{"compound": "Ca2Cs2TeO6", "space_group": "C2/m", "system": "(0 0 1) surface plane", "method": "r²SCAN", "ionization potential [eV]": 2.4}
{"compound": "Ni3B", "space_group": "Pnma", "system": "(0 1 0) surface plane, spin-unpolarized", "method": "r²SCAN", "surface energy [J/m²]": 2.7}
{"compound": "CaRb2Cl4", "space_group": "I4/mmm", "method": "r2SCAN+rVV10", "formation energy [eV per atom]": -2.5}
{"compound": "Cu4HfSi2", "space_group": "P42/mnm", "system": "(1 1 0) surface plane", "method": "r²SCAN", "surface energy [J/m²]": 1.8}
{"compound": "GaY2Ge2", "space_group": "Immm", "method": "r²SCAN", "density [g/cm³]": 6.06, "energy above competing phases [meV/atom]": 37, "cohesive energy [eV/atom]": 4.57, "states at Fermi level [per eV per atom]": 0.44}
{"compound": "NiH", "space_group": "Fm-3m", "system": "element: H", "method": "r2SCAN, harmonic", "lowest optical phonon at Γ (negative if imaginary) by r2SCAN [cm⁻¹]": 542, "highest phonon at Γ without the LO shift by r2SCAN [cm⁻¹]": 542, "lowest phonon among the waves that double the cell (negative if imaginary) by r2SCAN [cm⁻¹]": 141, "most imaginary phonon (negative, or 0 if there is none) by r2SCAN [cm⁻¹]": 0, "top of the phonon spectrum by r2SCAN [cm⁻¹]": 930, "mean phonon frequency by r2SCAN [cm⁻¹]": 436}
{"compound": "TiFeO3", "space_group": "Cc", "method": "PBEsol+DMFT at 600 K", "magnetic ions' share of the states at the poorer edge of that gap [%]": 8}
{"compound": "Sr2MnTeO6", "space_group": "P21/c", "method": "r2SCAN+U", "shear modulus [GPa]": 63, "Young's modulus [GPa]": 162}